With r2SCAN, we obtain for As$_{\mathrm{Ga}}$ (q = 0) (site 1 of 6) in InGa$_6$P$_2$As$_5$ (Cm) (28-atom host supercell) a theoretical largest gap near E$_F$ of 0.280 eV and a theoretical energy separation between the highest filled and lowest empty states of 0.252 eV.
With r2SCAN, we obtain for a neutral Mg vacancy in MgY2HfO6 (R3) (40-atom cell) a theoretical largest gap near E$_F$ of 4.577 eV and a theoretical energy separation between the highest filled and lowest empty states of 0.061 eV.
With r2SCAN, we obtain for Bi substituting for Sn in Sr4HgSn2 (R-3m) (1 in 8) (remark: doubtful) a theoretical largest gap near E$_F$ of 0.223 eV.
With evGW@r²SCAN, we obtain for Ca$_3$C$_3$Cl$_2$ (Cmcm) a theoretical largest gap near E$_F$ of 3.063 eV and a theoretical energy separation between the highest filled and lowest empty states of 3.063 eV.
Calculations on MgAg$_2$GeS$_4$ (I-4) with MGGAC yield a theoretical largest gap near E$_F$ of 2.220 eV and a theoretical energy separation between the highest filled and lowest empty states of 2.220 eV.
With HSE06, we obtain for S substituting for Cl in a sheet of CoO8Cl2 (1 in 6) a theoretical largest gap near E$_F$ of 3.208 eV, a theoretical energy separation between the highest filled and lowest empty states of 0.564 eV, a net spin magnetisation per cell of 10 μ_B and a largest atomic spin magnetic moment of 2.809 μ_B.
Calculations on v$_{\mathrm{Te}}$ (q = 0) in SrAg$_2$Te$_2$ (P-3m1) (45-atom host supercell) with HSE06 yield a theoretical largest gap near E$_F$ of 2.027 eV and a theoretical energy separation between the highest filled and lowest empty states of 2.027 eV.
With WC, we obtain for Cd$_4$Zn$_3$Te$_7$ (R3m) a theoretical largest gap near E$_F$ of 0.593 eV and a theoretical energy separation between the highest filled and lowest empty states of 0.593 eV.
Calculations on v$_{\mathrm{S}}$ (q = 0) (site 2 of 2) in ordered CdS$_{0.6}$Se$_{0.4}$ (Imm2) (30-atom host supercell) with mBJ yield a theoretical largest gap near E$_F$ of 2.252 eV and a theoretical energy separation between the highest filled and lowest empty states of 2.252 eV.
With LDA, we obtain for Mg3Zn5Se4Te4 (Pm) a theoretical largest gap near E$_F$ of 0.889 eV and a theoretical energy separation between the highest filled and lowest empty states of 0.889 eV.
With LDA, we obtain for Pb$_{\mathrm{In}}$ in NaMg$_2$InSe$_4$ (I-42m) (1 of 5 replaced) (remark: doubtful: the moment doesn't fit the electron count, so bands are partly filled on this k-mesh) a theoretical largest gap near E$_F$ of 0.950 eV and a theoretical energy separation between the highest filled and lowest empty states of 0.000 eV.
Calculations on a neutral F vacancy (site 1 of 3) in Rb3RhF6 (P-1) (30-atom cell) with DD-RSH-CAM yield a theoretical largest gap near E$_F$ of 7.617 eV, a theoretical energy separation between the highest filled and lowest empty states of 7.617 eV, a net spin magnetisation per cell of 1 μ_B and a largest atomic spin magnetic moment of 0.718 μ_B.